First-principles data

Calculations on an As dopant on a P site (As_P) in P₃Ti₄ (I4̄3d, #220) (substituted fraction x = 1/12) with DFT-r2SCAN yield a substitution energy of 0.66 eV.

Calculations on a Sn dopant on a Pt site (Sn_Pt) in L12 AlPt₃ (substituted fraction x = 1/24) with DFT-PBEsol yield a substitution energy of -0.30 eV.

With DFT-PBEsol, we obtain for LaPd (Pnma) a density of states N(E) averaged over approximately EF ± 0.4 eV of 0.750 states/eV per atom.

With DFT-r2SCAN, we obtain for Co substituting for Cu (site 2 of 3) in Pd4NiCu3 (P4/mmm) (1 in 12) an a-axis lattice constant of 4.173 Å, a c of 6.055 Å, a mean dopant–neighbour distance over the 8 closest atoms of 2.570 Å and a lattice volume change on a per-atom basis of 0.133 %.

With AM05, we obtain for a Mo dopant on a Cr site (Mo_Cr) in ordered Hf₀.₅Zr₀.₅Cr₂ (F4̄3m, #216) (substituted fraction x = 1/16) a density of states N(E) averaged over approximately EF ± 0.4 eV of 0.796 states/eV per atom.

Calculations on the (001) surface of SrTeO4 (C2/c) (8.2 Å film) with HSE03 yield an EA of 4.05 eV.

With DFT-HSE06, we obtain for the (010) facet of BrCaI₂K (P2₁/m, #11) (d_slab = 6.9 Å) a surface energy per unit area of 0.20 J/m^2.

Calculations on La₂O₆RuSr (R3̄, #148) with DFT-r2SCAN yield a theoretical ε(lowest unoccupied) − ε(highest occupied) of 0.731 eV.

Calculations on PtRh₂Sc₃ (P4/mmm, #123) with LAK yield a density of states N(E) averaged over approximately EF ± 0.4 eV of 0.439 states/eV per atom.

Calculations on the neutral Sc vacancy (V_Sc) (site 1 of 2) in C₂Sc₄SeSn (P6̄m2, #187) (periodic cell with 32 atoms) with DFT-r2SCAN yield a density of states N(E) averaged over approximately EF ± 0.4 eV of 0.356 states/eV per atom.

Calculations on a neutral Mn vacancy in MnAu5Cu (P4/mmm) (28-atom cell) with DFT-PBEsol yield an average outward displacement of the defect's nearest neighbors of -0.021 Å and a largest displacement of a host atom of 0.024 Å.

Calculations on the (110) facet of ordered W₀.₅Mo₀.₅Pd₂ (P4/mmm, #123) (d_slab = 7.7 Å) with DFT-PBEsol yield a surface energy per unit area of 2.42 J/m^2.

Calculations on Al₃GaIn₂SeTe₅ (Cm, #8) with PET-OMAD-S+D3(BJ) (machine-learned potential) yield a ΔHf of -0.29 eV/atom.

With mBEEF, we obtain for a C dopant on an O site (C_O) (site 2 of 4) in CaGa₄O₇ (C2/c, #15) (doped with 3.57% carbon) a total magnetic moment per cell of 2 Bohr magnetons and a maximum local spin moment of 0.850 Bohr magnetons.

Calculations on SrCa3MgIn3 (R3m) with PET-OMat-S (machine-learned potential) yield a polycrystalline shear modulus in the Voigt-Reuss-Hill approximation of 15.67 GPa, a Young's modulus (Voigt–Reuss–Hill average) of 40.16 GPa, a highest Γ-point phonon frequency of the simulation cell of 184.4 cm⁻¹, a mixing enthalpy with respect to R3̄m Sr₄MgIn₃ and R3̄m Ca₄MgIn₃ of 6.277 meV per atom, a VRH Poisson's ratio of 0.281 and a polycrystalline longitudinal sound velocity of 3.618 km s⁻¹.

Calculations on a sheet of HfMo₂O₈ (P3̄m1, #164) (thickness 1 layer) with LAK yield an EA of 5.24 eV.

Calculations on the (101̄0) facet of Ir₂Ti₃Zn₃ (P6̄2m, #189) (d_slab = 12.0 Å) with rev-vdW-DF2 yield a density of states N(E) averaged over approximately EF ± 0.2 eV of 0.791 states/eV per atom.

Calculations on FeGa₃ (P4₂/mnm, #136) with PBEsol+DMFT yield a largest long-lived d-shell local moment in the paramagnetic state of 0.058 Bohr magnetons and a largest instantaneous d-shell magnetic moment of 1.638 Bohr magnetons.

Calculations on the (0001) facet of Ni₂RhSc₄ (R3̄m, #166) (d_slab = 7.2 Å) with DFT (LDA) yield a theoretical electronic band gap of 0.00 eV.

With DFT (LDA), we obtain for Au₂CaSr₃Zn₆ (Pm, #6) (remark: doubtful: it includes the strain energy of another functional's geometry) a ΔHf of -0.35 eV/atom.

Calculations on the (100) surface of LaScAl2O6 (Imm2) (10.6 Å film) with DFT-PBEsol (remark: doubtful: the cells may differ in a second way, such as a distortion that only some of them made, so their differences needn't come from the stated change) yield an EA of 2.12 eV.

With DFT-HSE06, we obtain for a Bi dopant on a Te site (Bi_Te) (site 2 of 2) in Ag₂BaF₂SrTe₂ (P4mm, #99) (substituted fraction x = 1/8) (remark: doubtful) a total magnetic moment per cell of 1 Bohr magnetons.

Calculations on a neutral I-on-Br antisite (site 2 of 3) in Zr2IBr5 (Amm2) (32-atom cell, from the pure elements) with rVV10 yield an E_form of 0.52 eV.

Calculations on Cl₂O₂Os (Fmmm, #69) with vdW-DF-cx yield a theoretical electronic band gap of 0.00 eV.